DFT results

Within HSE06 hybrid DFT, CdSiP2 in I-42d is found to have a volume per atom of 21.2 Å³/atom.
Within r2SCAN meta-GGA, TaWOs in P4mm is found to have a volume per atom of 16.0 Å³/atom.